DFT results

Task: estimate the r2SCAN result for Au5Zn2Al2 in C2/m.
Answer: elastic stiffness constant C11 140 GPa, elastic stiffness constant C12 105 GPa, elastic stiffness constant C13 104 GPa, elastic stiffness constant C22 173 GPa, elastic stiffness constant C23 84.0 GPa and elastic stiffness constant C33 187 GPa

Q: What does r2SCAN shifted to the HSE06 gap give for Rb3ErF6 in Fm-3m?
A: The direct optical absorption onset E_onset at 10 μm⁻¹ is 9.12 eV, the direct contribution to the absorption coefficient at 589 nm is 0.00 per μm and the ideal solar cell efficiency η (thickness L = 0.5 μm, direct absorption) is 0.0 %.